DFT results

compound & symmetry & system & functional & result \\
\hline
CoInRuTa & P4mm & same cell size and shape as TaRuCoAl & PBE & electronic DOS in a window of about ±0.2 eV centered on the Fermi energy 0.475 states/eV per atom; average band velocity magnitude at E$_{F}$ 2.640 10⁵ m/s; Drude ħω_p (rms average over x, y and z) 3.292 eV; ħω_p,ab 3.938 eV; orientation-averaged ρλ product 16.31 10⁻¹⁶ Ω m²; resistivity–mean free path product in the basal plane 11.29 10⁻¹⁶ Ω m² \\
simple cubic bismuth & Pm$\bar{3}$m & at 2 GPa & PBE & electronic DOS in a window of about ±0.2 eV centered on the Fermi energy 0.555 states/eV per atom; average band velocity magnitude at E$_{F}$ 16.91 10⁵ m/s \\